transition-state theory on HSE06-D3(BJ)//r2SCAN+rVV10 gives (dimethylamino)dimethyl(octyl)silane adsorbed on OH-terminated amorphous SiO2 (4.1 OH nm⁻²) (2.90 nm² cell) (remark: not checked against measurements; crowded by its periodic images; one patch of a glass that a learned potential made; the slab has a lower form) an Arrhenius activation energy for molecular desorption (250 °C) of 1.40 eV, a decadic logarithm of the molecular desorption rate constant in s⁻¹ at 150 °C of 3.3, a decadic logarithm of the molecular desorption rate constant in s⁻¹ at 250 °C of 6.5, a decadic logarithm of the molecular desorption rate constant in s⁻¹ at 350 °C of 8.7 and a decadic logarithm of the molecular desorption rate constant in s⁻¹ at 450 °C of 10.2.